Computed values

Si4H8N2S2 [C2/c] / GLLB-SC / electron effective mass 1.33 m_e